DFT results

- Ag25Bi3O18 [P-3]: r2SCAN energy above hull 0.0 meV/atom, cohesive energy 3.17 eV/atom, density 8.21 g/cm³, formation energy with spin-orbit coupling -0.319 eV/atom
- Ti₇Cl₁₆ [No. 14]: r2SCAN+U energy above hull 13 meV/atom, density 2.68 g/cm³ [experiment: Ti7Cl16 (orthorhombic, Pnnm): density 2.96 g/cm³ (single crystal)]